DFT results

We ran DFT-r2SCAN on a neutral Ni-site vacancy (VNi) (site 1 of 2) in Sc₅PdNi₄ in P4/mmm (40 atoms per supercell) and found that its density of states within about 0.4 eV of the Fermi level is 0.667 states/eV per atom.

When Nb₂Co₃Ir₃ in Fmmm is calculated with PET-OMat-S (machine-learned potential), the formation energy is -0.36 eV/atom.